{"compound": "a free-standing (111) film of 6 cation layers cut from polar orthorhombic (Pca21) Hf0.5Zr0.5O2", "system": "polar axis c, Hf and Zr in alternate planes, 1×2 cell, with 2 × (OH⁻ added on the positive face and H⁺ added on the negative face), doped with 1 Si for Hf per 91 Å² cell, dopants in the outermost cation layer at the polarization's positive face", "method": "one-shot HSE06 on r2SCAN+rVV10 orbitals and geometries", "remark": "not checked against measurements; includes a lasting rearrangement of the host", "Si dopant formation energy with α-cristobalite as the source and m-HfO2 as the sink [eV per Si]": 0.813}